First-principles data

| Formula | Symmetry | Case | lab value | Method | Remark | Result |
|---|---|---|---|---|---|---|
| Mg$_5$SnS$_4$Te$_2$ | P3m1 | - | - | MACE-MPA-0+D3(BJ) (machine-learned potential) | - | lowest Γ-point phonon frequency excluding acoustic modes (imaginary reported as negative) -30.17 cm⁻¹ |
| TaW$_3$Ir$_2$ | Cmmm | - | - | PBEsol | doubtful: it relaxed to a cell whose proportions differ from the given one's by over 8% | lowest Γ-point phonon frequency excluding acoustic modes (imaginary reported as negative) 52.10 cm⁻¹ |
| MoTeSe | Pmn2$_1$ | - | - | PBEsol | - | lowest Γ-point phonon frequency excluding acoustic modes (imaginary reported as negative) 103.6 cm⁻¹ |
| NaAc2FeO6 | Fm-3m | - | - | PBEsol | not the ground state | lowest Γ-point phonon frequency excluding acoustic modes (imaginary reported as negative) -143.8 cm⁻¹ |
| Co4AgFe | Pmm2 | - | - | MACE-MPA-0 (machine-learned potential) | - | lowest Γ-point phonon frequency excluding acoustic modes (imaginary reported as negative) 80.06 cm⁻¹ |
| Cs$_2$UO$_2$Cl$_4$ | C2/m | (010) biaxial strain, ε = +3% | unstrained Cs2UO2Cl4 (C2/m): refractive index 1.614 (at 589 nm, least principal value) | PBEsol | - | lowest Γ-point phonon frequency excluding acoustic modes (imaginary reported as negative) 23.88 cm⁻¹; ⟨ε$_∞$⟩ 2.904; direction-averaged n(0) 1.704 |
| TaCoNiAl$_5$ | Pmm2 | - | - | HSE06 | - | lowest Γ-point phonon frequency excluding acoustic modes (imaginary reported as negative) 118.8 cm⁻¹ |
| MgTiO3 | I4/m | - | - | SevenNet-0 (machine-learned potential) | - | lowest Γ-point phonon frequency excluding acoustic modes (imaginary reported as negative) 63.08 cm⁻¹ |
| Cu$_2$MgSiSSe$_3$ | Cm | - | - | PET-OMat-S (machine-learned potential) | - | lowest Γ-point phonon frequency excluding acoustic modes (imaginary reported as negative) 58.97 cm⁻¹ |
| PbMgSe$_2$ | Pmc2$_1$ | - | - | MACE-MPA-0 (machine-learned potential) | - | lowest Γ-point phonon frequency excluding acoustic modes (imaginary reported as negative) 20.97 cm⁻¹ |
| C$_3$S$_8$ | P-1 | pressure: 2 GPa | - | r²SCAN+D3(BJ) | - | lowest Γ-point phonon frequency excluding acoustic modes (imaginary reported as negative) 50.22 cm⁻¹ |
| ScAsTe | P4/nmm | - | - | LDA | - | lowest Γ-point phonon frequency excluding acoustic modes (imaginary reported as negative) 75.44 cm⁻¹ |
| monoclinic CBr4 | C2/c | - | - | PET-OMAD-S+D3(BJ) (machine-learned potential) | - | lowest Γ-point phonon frequency excluding acoustic modes (imaginary reported as negative) 11.52 cm⁻¹ |
| K$_2$FeSe$_2$O$_6$ | R-3m | - | - | PBEsol | - | lowest Γ-point phonon frequency excluding acoustic modes (imaginary reported as negative) 49.61 cm⁻¹ |
| NbTaInC | P-3m1 | - | - | HSE06 | - | lowest Γ-point phonon frequency excluding acoustic modes (imaginary reported as negative) 63.59 cm⁻¹ |
| RbBrF | I4/mmm | - | - | PBEsol | - | lowest Γ-point phonon frequency excluding acoustic modes (imaginary reported as negative) 43.10 cm⁻¹; ⟨ε$_∞$⟩ 2.864; direction-averaged n(0) 1.692; signed birefringence (n$_ε$ − n$_ω$) 0.436 |
| CaLaMn$_4$As$_4$ | P4/mmm | - | - | PBEsol | - | lowest Γ-point phonon frequency excluding acoustic modes (imaginary reported as negative) 60.59 cm⁻¹ |
| Hf$_2$ZrNiSi$_4$ | Pmm2 | - | - | PET-OMat-S (machine-learned potential) | - | lowest Γ-point phonon frequency excluding acoustic modes (imaginary reported as negative) 25.38 cm⁻¹ |
| Pd$_3$Al | Fm-3m | - | - | MEAM (force field) | - | lowest Γ-point phonon frequency excluding acoustic modes (imaginary reported as negative) 200.7 cm⁻¹ |
| Cd2AlBiO6 | R3 | - | - | SevenNet-0 (machine-learned potential) | - | lowest Γ-point phonon frequency excluding acoustic modes (imaginary reported as negative) 61.34 cm⁻¹ |
| Sb2Te3 | Fdd2 | - | - | PET-OMat-S (machine-learned potential) | doubtful: it relaxed to a cell whose proportions differ from the given one's by over 8% | lowest Γ-point phonon frequency excluding acoustic modes (imaginary reported as negative) 11.21 cm⁻¹ |
| MgCdHg$_2$Se$_4$ | R3m | - | - | PBEsol | - | lowest Γ-point phonon frequency excluding acoustic modes (imaginary reported as negative) 19.85 cm⁻¹ |
| VRuNiPt | Pmmm | - | - | MACE-MPA-0 (machine-learned potential) | - | lowest Γ-point phonon frequency excluding acoustic modes (imaginary reported as negative) 107.6 cm⁻¹ |
| SnHg$_2$STe$_2$ | P3m1 | - | - | PET-MAD-S 1.6 (machine-learned potential) | - | lowest Γ-point phonon frequency excluding acoustic modes (imaginary reported as negative) 23.15 cm⁻¹ |
| C$_4$H$_3$BrN$_2$ | P2$_1$/c | pressure: 2 GPa | - | rVV10 | - | lowest Γ-point phonon frequency excluding acoustic modes (imaginary reported as negative) 29.32 cm⁻¹ |
| C10H10Br4 | P21/c | at 4 GPa | - | MACE-MPA-0+D3(BJ) (machine-learned potential) | - | lowest Γ-point phonon frequency excluding acoustic modes (imaginary reported as negative) 37.83 cm⁻¹ |
| Fe$_4$MnGa$_5$ | P4/mmm | - | - | MACE-MPA-0 (machine-learned potential) | - | lowest Γ-point phonon frequency excluding acoustic modes (imaginary reported as negative) 70.61 cm⁻¹ |
| FeCo$_2$Rh | I-4m2 | - | - | PBEsol | - | lowest Γ-point phonon frequency excluding acoustic modes (imaginary reported as negative) 159.8 cm⁻¹ |
| CaLa$_2$Se$_3$ | P-3m1 | - | - | SevenNet-0 (machine-learned potential) | - | lowest Γ-point phonon frequency excluding acoustic modes (imaginary reported as negative) 65.48 cm⁻¹ |
| Ti2W2CoAl7 | Imm2 | - | - | SevenNet-l3i5 (machine-learned potential) | - | lowest Γ-point phonon frequency excluding acoustic modes (imaginary reported as negative) 70.84 cm⁻¹ |
| MgSiB$_4$ | P6/mmm | - | - | PBEsol | - | lowest Γ-point phonon frequency excluding acoustic modes (imaginary reported as negative) 40.27 cm⁻¹ |
| FeCoNi$_4$ | P2$_1$/m | - | - | PET-OMat-S (machine-learned potential) | - | lowest Γ-point phonon frequency excluding acoustic modes (imaginary reported as negative) 122.8 cm⁻¹ |